Q: What does transition-state theory on r2SCAN+rVV10 give for the reaction O-H* + Ru(EtCp)2 → O-Ru(EtCp)* + EtCpH (Ru(EtCp)2 = bis(ethylcyclopentadienyl)ruthenium) at a full inhibitor layer of bis(dimethylamino)dimethylsilane (bound by SiMe2(NMe2)2 + 2 H* → SiC4H13N* + C2H7N; 2.0 per nm²), less one molecule per cell, on a-WO3 with 4.1 OH/nm² (W native oxide model) (1.46 nm² cell, gas at 10 Pa) (remark: not checked against measurements; from a constrained structure, not a true saddle; one patch of a glass that a learned potential made; with estimated vibrations)?
A: The base-10 logarithm of the per-site net rate in s⁻¹ at 150 °C, assuming no competing reactions is -11.3, the base-10 logarithm of the per-site net rate in s⁻¹ at 250 °C, assuming no competing reactions is -9.4 and the base-10 logarithm of the per-site net rate in s⁻¹ at 350 °C, assuming no competing reactions is -8.1.

Q: What does DFT-r2SCAN give for wurtzite Ga0.75Sc0.25N with 2.08% Gd on the cation sublattice (stress-free, one quasi-random Ga35Sc12GdN48 cell, single domain) (remark: not checked against measurements)?
A: The piezoelectric coefficient e33 is 1.49 C/m², the piezoelectric coefficient e31 is -0.49 C/m², the piezoelectric coefficient e15 is -0.27 C/m² and the thin-film piezoelectric stress constant e31,f (clamped) is -1.16 C/m².

Task: estimate the HSE06 (relaxed in HSE06) result for self-trapped holes (a peroxide at charge +2) in amorphous In-Ga oxide (In:Ga = 1:5) (on atoms within a few Å of an O site at the top of the valence band, originally bonded to Ga at 1.77 Å, Ga at 1.79 Å, Fermi level at the conduction band minimum, against the perfect film) (remark: a learned potential made the glass; not checked against measurements, and a related check on crystals missed; one site in one model).
Answer: energy required to form the defect in charge state +2 4.40 eV and energy required to form the defect in charge state +1 2.27 eV

Q: What does rev-vdW-DF2 give for a layer of adsorbed SiH3 on silicon-terminated NiSi2 (111) (1.15 nm² cell)?
A: The work function for an areal density of 7.8 adsorbates per nm² is 4.66 eV, the average Bader charge per adsorbate at a coverage of 7.8 nm⁻² is 0.07 e, the work function for an areal density of 8.7 adsorbates per nm² is 4.73 eV, the average Bader charge per adsorbate at a coverage of 8.7 nm⁻² is 0.07 e, the work function for an areal density of 9.5 adsorbates per nm² is 4.80 eV and the average Bader charge per adsorbate at a coverage of 9.5 nm⁻² is 0.07 e.